With r2SCAN, calibrated, we obtain for Li2FeInO4 (I-4m2) an isomeric shift of the ⁵⁷Fe Mössbauer line of 0.49 mm/s.
With r2SCAN, calibrated, we obtain for D03 Fe3Si (element: Fe) an isomeric shift of the ⁵⁷Fe Mössbauer line of 0.17 mm/s.
Calculations on Fe3NiAs4 (Pm) (element: Fe) with r2SCAN, calibrated yield an isomeric shift of the ⁵⁷Fe Mössbauer line of 0.48 mm/s.
Calculations on Y2FeCrO6 (P21/c) with r2SCAN, calibrated yield an isomeric shift of the ⁵⁷Fe Mössbauer line of 0.50 mm/s.